C49 TiSi2 (Cmcm), (001) surface, 5.3 Å film by DFT-LDA → average DOS within approximately ±0.2 eV of the Fermi level 0.505 states/eV per atom
MoBiN3 (No. 99), atomically thin sheet, 1 monolayer by DFT-LDA → average DOS within approximately ±0.2 eV of the Fermi level 0.093 states/eV per atom
ZrTi2N3 (Immm), (010) surface, 4.4 Å film by DFT (PBEsol) → average DOS within approximately ±0.2 eV of the Fermi level 0.512 states/eV per atom
CrSi2-type TaGe2(0001) surface, 6.7 Å thick layer by r2SCAN meta-GGA → average DOS within approximately ±0.2 eV of the Fermi level 0.891 states/eV per atom
ordered W0.5Mo0.5N(11-20) surface (No. 156), 8.7 Å thick layer by DFT-LDA → average DOS within approximately ±0.2 eV of the Fermi level 0.559 states/eV per atom
SnCuO2 (No. 99), atomically thin sheet, 1 monolayer by PBE+D3(BJ) (remark: doubtful) → average DOS within approximately ±0.2 eV of the Fermi level 0.253 states/eV per atom
PdPtSi2(010) surface (No. 26), 12.1 Å thick layer by DFT (PBE) → average DOS within approximately ±0.2 eV of the Fermi level 0.477 states/eV per atom
VTl2CS(11-20) surface (No. 187), 6.9 Å thick layer by r2SCAN meta-GGA (remark: doubtful) → average DOS within approximately ±0.2 eV of the Fermi level 0.252 states/eV per atom, DOS spin polarization near EF 84.66 %
ordered Zr0.5Ti0.5Si2(110) surface (No. 22), 4.3 Å thick layer by DFT (PBEsol) → average DOS within approximately ±0.2 eV of the Fermi level 0.445 states/eV per atom
ordered PdGe0.5Si0.5(010) surface (No. 11), 5.2 Å thick layer by r2SCAN meta-GGA (remark: doubtful) → average DOS within approximately ±0.2 eV of the Fermi level 0.403 states/eV per atom
CoFeB2(010) surface (No. 11), 9.0 Å thick layer by DFT (PBE) → average DOS within approximately ±0.2 eV of the Fermi level 0.631 states/eV per atom, DOS spin polarization near EF -53.51 %, max. atomic spin moment ms 1.817 μB
MoWN(110) surface (No. 109), 4.5 Å thick layer by DFT (PBEsol) → average DOS within approximately ±0.2 eV of the Fermi level 0.966 states/eV per atom
rocksalt ZrC(110) surface (No. 225), 5.0 Å thick layer by optB86b-vdW → average DOS within approximately ±0.2 eV of the Fermi level 0.535 states/eV per atom
TiVSi4 (Amm2), (010) surface, 6.9 Å film by DFT (PBEsol) → average DOS within approximately ±0.2 eV of the Fermi level 0.525 states/eV per atom
B3N2P(11-20) surface (No. 156), 4.1 Å thick layer by r2SCAN meta-GGA → average DOS within approximately ±0.2 eV of the Fermi level 0.125 states/eV per atom
TaWC (P3m1), (11-20) surface, 4.6 Å film by DFT (PBEsol) → average DOS within approximately ±0.2 eV of the Fermi level 0.832 states/eV per atom